## rhombohedral Br₂Mg₂Se (R-3m, No. 166)
HSE06+D3 results
V/N: 23.0 Å^3/atom